Calculated properties

Nb2RhAu2 (Immm) / r2SCAN / plasma frequency: 4.79 eV / rms Fermi velocity: 4.95 ×10⁵ m/s / resistivity times mean free path: 11.3 ×10⁻¹⁶ Ω m² / lowest plasma frequency: 3.24 eV / highest plasma frequency: 6.17 eV / resistivity times mean free path along best axis: 6.61 ×10⁻¹⁶ Ω m²
RhMnTi4 (P4/mmm) / r2SCAN / plasma frequency: 3.53 eV / rms Fermi velocity: 2.72 ×10⁵ m/s / resistivity times mean free path: 11.1 ×10⁻¹⁶ Ω m² / lowest plasma frequency: 1.23 eV / highest plasma frequency: 4.23 eV / resistivity times mean free path along best axis: 7.73 ×10⁻¹⁶ Ω m²